| compound | symmetry | method | shear modulus G [GPa] | E [GPa] |
|---|---|---|---|---|
| NaGdGeO4 | Pnma, #62 | DFT-r2SCAN | 44 | 113 |